At the r2SCAN shifted to the HSE06 gap level, K2TaF7 (Pnma) shows a n_a(589 nm) of 1.46, an index of refraction along b at a wavelength of 589 nm of 1.47 and a c-axis refractive index at 589 nm of 1.46. In the lab, K2TaF7 (P21/c) shows a refractive index of 1.414 (single crystal, at 589 nm, least principal value) and a refractive index of 1.418 (single crystal, at 589 nm, greatest principal value).